First-principles data

Formula, Space group, Case, Method, Remark, Result, experimental value
CuGe₂Pt₃Sc₃(101̄0) slab, P6̄2m, d_slab = 22.7 Å, r2SCAN+SOC, -, density of states within about 0.2 eV of the Fermi level 0.529 states/eV per atom, -
Sc5Ru4Pt, P4/mmm, -, PET-OMat-S (machine-learned potential), -, volume 16.8 Å³ per atom, -
AsO₈PSc₂, Amm2, -, DFT (PBEsol), -, energy of formation -2.62 eV per atom, -
As₂SSe₂, P1̄, "neutral S-on-As antisite defect (S_As) (next to 3 Se), 50-atom supercell, referenced to the pure elements", PBEsol+D3(BJ), doubtful: it includes the strain energy of another functional's geometry, defect formation energy 0.10 eV, -
AlAu₂(100) slab, Pnma, d_slab = 13.6 Å, DFT (PBEsol), doubtful, density of states within about 0.2 eV of the Fermi level 0.275 states/eV per atom, -
CsAuSe3, C2/c, -, r2SCAN meta-GGA, -, computed smallest direct gap 1.636 eV, -
Ca₂IrN₂Pd, Pmmm, -, r2SCAN meta-GGA, -, computed band gap 0.00 eV, -
AlZn₃, P4/mmm, "Ag substituting for Zn (Ag_Zn) (next to 4 Al and 8 Zn), 1 out of 24", HSE06 hybrid DFT, doubtful, substitution energy -0.14 eV, -
Al₂K₂SSe₃, P1, -, MN12-SX, -, computed band gap 3.47 eV, -
ordered Ga₀.₇₅Al₀.₂₅N(112̄0) slab, R3m, d_slab = 7.9 Å, DFT (PBEsol), -, electron affinity 4.02 eV, -
AsNOTh₂, P2/m, -, SevenNet-l3i5 (machine-learned potential), -, energy of formation -2.31 eV per atom, -
Ga₅P₃Se₃, Pm, "As substituting for Se (As_Se) (2-fold site), 1 out of 9", HSE06 hybrid DFT, -, computed widest gap near the Fermi level 1.146 eV; computed gap between filled and empty levels 0.000 eV, -
AlB2-type HfB2, P6/mmm, "(11-20) surface, 9.4 Å film", DFT-LDA, -, work function 4.35 eV, HfB2 (P6/mmm): work function 3.85 eV
Mg₃O₆Sn₂Zn, Pm, -, PBE0-1/3, -, computed widest gap near the Fermi level 4.280 eV; computed gap between filled and empty levels 4.280 eV, -
FeNb₂Ta₃, Cmmm, "neutral Ta-on-Nb antisite defect (Ta_Nb), 24 atoms per supercell", DFT (PBEsol), -, density of states within about 0.4 eV of the Fermi level 0.935 states/eV per atom; spin polarisation near the Fermi level 3.13 %; largest spin moment on one atom 0.393 μB, -
geikielite (MgO₃Ti), -, "Ag substituting for Ti (Ag_Ti), 1 out of 8", LC-ωPBE, -, net spin moment of the cell 1 μB; largest spin moment on one atom 0.449 μB, -
PbS₂Sn(010) slab, C2/m, d_slab = 10.3 Å, HSE06 hybrid DFT, -, electron affinity 4.05 eV, -
RbCl3, P-1, -, r2SCAN meta-GGA, -, energy of formation -1.17 eV per atom, -
Ba₆S₅Te, C2/m, "neutral missing Ba atom (v_Ba) (site 2 of 2), 36 atoms per supercell", HSE06 hybrid DFT, -, computed widest gap near the Fermi level 2.349 eV; computed gap between filled and empty levels 0.018 eV; net spin moment of the cell 2 μB; largest spin moment on one atom 0.643 μB, -
V6WO12, R-3, "(11-20) surface, 8.9 Å film", r2SCAN meta-GGA, -, mean distance to the nearest neighbour 1.906 Å; distance between the film's outermost nuclei 7.828 Å; shortest distance between two atoms 1.787 Å, -
Sn4GeS4Se, Cm, "neutral Ge interstitial, 30-atom cell, from the pure elements", PET-OMAD-S (machine-learned potential), -, defect formation energy 1.52 eV, -
YSc2S3, P-3m1, -, DFT-LDA, -, density of states within about 0.4 eV of the Fermi level 0.525 states/eV per atom, -
MgNi₉Y₂, C2/m, -, AM05, "doubtful: the run may have ended in a false, metastable or unconverged electronic or spin state", spin polarisation near the Fermi level -9.80 %; largest spin moment on one atom 0.167 μB, -
BaNi₉Sc₂, R3̄m, -, SOGGA, -, density of states within about 0.4 eV of the Fermi level 1.077 states/eV per atom; spin polarisation near the Fermi level -4.98 %; largest spin moment on one atom 0.060 μB, -
CdMg₂Se₅Zn₂, I4̄m2, -, r2SCAN+D4, -, volume 25.0 Å³ per atom, -
Sr₃YZn₄(110) slab, P4/mmm, d_slab = 10.6 Å, HSE06 hybrid DFT, doubtful: it includes the strain energy of another functional's geometry, surface energy 0.63 J/m², -
In3Al2As4Sb, Imm2, -, HSEsol+SOC, -, computed band gap 0.70 eV, -
FeCo8Ni3, P-31m, -, optB88-vdW, -, density of states within about 0.4 eV of the Fermi level 1.135 states/eV per atom; spin polarisation near the Fermi level -58.30 %; largest spin moment on one atom 2.504 μB, -
Sc3Ru2NiSn3, P-62m, "(10-10) surface, 6.4 Å film", DFT (PBEsol), -, density of states within about 0.2 eV of the Fermi level 0.934 states/eV per atom, -
Ag₃Ca₄MgSr₄, P1, -, vdW-DF-cx, -, density of states within about 0.4 eV of the Fermi level 0.829 states/eV per atom, -
Cr3N, P312, "neutral Cr vacancy, 24-atom cell", MS1, -, density of states within about 0.4 eV of the Fermi level 0.900 states/eV per atom, -
AgAlS₂(010) slab, Pna2₁, d_slab = 15.7 Å, mBEEF, doubtful: it includes the strain energy of another functional's geometry, surface energy 0.46 J/m², -